Q: What does HSE06 give for a (101) film of TaAl6 (about 8 Å thick ({771} on the underlying cubic axes), with Ga for the outermost Al)?
A: The DOS within ~0.2 eV of EF is 0.414 states/eV per atom.

Task: estimate the r2SCAN result for BaYIn2 [P4/mmm, tetragonal].
Answer: DOS within ~0.2 eV of EF 0.630 states/eV per atom and average band velocity magnitude at EF 4.944 10⁵ m/s

Task: estimate the HSE03 result for BaSrIn [F-43m, cubic].
Answer: DOS within ~0.2 eV of EF 1.357 states/eV per atom and average band velocity magnitude at EF 2.048 10⁵ m/s

Task: estimate the LDA result for CoZnSn (100) [Ama2, orthorhombic] (10.3 Å film).
Answer: DOS within ~0.2 eV of EF 0.709 states/eV per atom

Q: What does TM give for Pd4Te (010) [Fdd2, orthorhombic] (13.2 Å film)?
A: The DOS within ~0.2 eV of EF is 0.663 states/eV per atom.

Task: estimate the PBEsol result for MnCu3Al6 (11-20) [P3m1, trigonal] (6.1 Å film) (remark: doubtful).
Answer: DOS within ~0.2 eV of EF 0.488 states/eV per atom and spin polarization ratio near the Fermi energy -33.81 %

Q: What does WC give for FePt4Ni4 (100) [I4/mmm, tetragonal] (7.8 Å film)?
A: The DOS within ~0.2 eV of EF is 1.247 states/eV per atom, the spin polarization ratio near the Fermi energy is -49.26 % and the maximum spin magnetic moment on a single atom is 2.928 μ_B.

Q: What does r2SCAN+SOC give for the (001) surface of PtCu4 [I4/m] (5.5 Å film)?
A: The DOS within ~0.2 eV of EF is 0.364 states/eV per atom.

Q: What does r2SCAN give for Ti2Rh4Ni2B (101) [I4/mmm, tetragonal] (13.2 Å film)?
A: The DOS within ~0.2 eV of EF is 0.838 states/eV per atom.

Task: estimate the optPBE-vdW result for Mg2PtPd3 (010) [Cmmm, orthorhombic] (12.1 Å film) (remark: doubtful).
Answer: DOS within ~0.2 eV of EF 0.568 states/eV per atom

Q: What does PBEsol give for the (10-11) surface of BaMg2Ag2Ga2 [R-3m] (11.6 Å film) (remark: doubtful)?
A: The DOS within ~0.2 eV of EF is 0.464 states/eV per atom.

Task: estimate the PBEsol result for YbAuIn2 (001) [Cmcm, orthorhombic] (3.8 Å film) (remark: doubtful).
Answer: DOS within ~0.2 eV of EF 1.230 states/eV per atom

Task: estimate the HSE06 result for the (110) surface of Hf2RuZn [P4/mmm] (11.4 Å film).
Answer: DOS within ~0.2 eV of EF 0.380 states/eV per atom

Q: What does PBEsol give for Heusler ScPd2In?
A: The DOS within ~0.2 eV of EF is 0.493 states/eV per atom and the average band velocity magnitude at EF is 6.401 10⁵ m/s.

Task: estimate the r2SCAN+SOC result for AuCu2Sn3 (11-20) [R-3, rhombohedral] (10.9 Å film).
Answer: DOS within ~0.2 eV of EF 0.383 states/eV per atom

Q: What does HSE06 give for RuRh4Pt4 (100) [I4/mmm, tetragonal] (12.2 Å film)?
A: The DOS within ~0.2 eV of EF is 0.842 states/eV per atom.